First-principles data

Formula & Space group & Functional & ion-clamped dielectric constant (r²SCAN) \\
\hline
rhombohedral RaCsF3 & R3c & r²SCAN & 2.21 \\
rhombohedral CuTlP2S6 & R3 & r²SCAN & 8.02 \\
orthorhombic SnCdSBr2 & Cmcm & r²SCAN & 5.68 \\
orthorhombic CdTlBr3 & Cmcm & r²SCAN & 4.61 \\
scheelite-type MoBaO4 & I41/a & r²SCAN & 3.38 \\
cubic InCsCl3 & Fm-3m & r²SCAN & 3.88 \\
tetragonal HgSrSiS4 & I-4 & r²SCAN & 5.45 \\
Na2CdSe2 & Cmc21 & r²SCAN & 4.99 \\